First-principles data

formula  space group  theory  lowest q = 0 optical phonon frequency ν<sub>opt</sub> (minus sign if imaginary) [cm^-1]
ordered WGe<sub>0.5</sub>Si<sub>1.5</sub>  Amm2  PET-OMat-S (machine-learned potential)  137.0